r2SCAN gives Ti substituting for Al at the Σ5 (210)[001] symmetric tilt grain boundary in RuAl with the CsCl structure (substituted for the most compressed Al atom, one solute atom per 1.19 nm² of grain boundary) (remark: not checked against measurements) a solute segregation energy, referenced to a substitutional site in bulk RuAl (negative values favour segregation) of 0.82 eV.